{"compound": "B6Be3La2O15", "space_group": "Cc", "method": "r2SCAN+rVV10", "density [g/cm³]": 4.64, "energy above competing phases [meV/atom]": 14, "cohesive energy [eV/atom]": 6.89}
{"compound": "Al3CN6OP3", "space_group": "P-6", "method": "r2SCAN meta-GGA", "density [g/cm³]": 3.15, "cohesive energy [eV/atom]": 5.36}